Computed values

crystal, symmetry, system, theory, remark, "binding energy to the dislocation (positive if they attract, charge 0) [eV]"
SiC, F-43m, "Ge on Si's site at the C core of the 90° Shockley partial, Burgers vector 1/6⟨112⟩, line along ⟨110⟩, glide plane (111), core structure: glide set, with the double-period reconstruction, one defect per 12.3 Å of line", DFT-r2SCAN, this method missed its lab check in Si, 0.29